DFT results

According to revPBE, the (100) ordered Ta$_{0.5}$Nb$_{0.5}$As$_{0.5}$P$_{0.5}$ surface (#44) (film 8.4 angstroms in thickness) has a calculated electronic band gap of 0.00 eV.
According to DFT-PBEsol, ScVAl$_{2}$ (#47) (remark: without LO-TO splitting) has a top zone-centre optical mode of 344 cm⁻¹.
At the RPBE level, Sr$_{3}$ZrHfTiO$_{9}$ (#38) (remark: doubtful: the cell and its end members may not have kept one structure) shows an alloy formation enthalpy from the Cmmm parent compounds Sr$_{3}$ZrTi$_{2}$O$_{9}$ and Sr$_{3}$ZrHf$_{2}$O$_{9}$ of 0.650 meV/atom.
According to MACE-MPA-0 (machine-learned potential), the (110) MoGeSi surface (#107) (film 9.1 angstroms in thickness) has a γ$_{surf}$ of 1.55 J/m2.